Computed values

| compound | theory | active dopant at the surface [10¹⁹ cm⁻³] |
|---|---|---|
| 60 nm Ge:Ga ([Ga] = 4×10²⁰ cm⁻³) on Ge:P ([P] = 1×10¹⁷ cm⁻³) after a 800 °C/0.03 s anneal | r2SCAN solubilities by mass action, with pair-diffusion equations | 39.8 |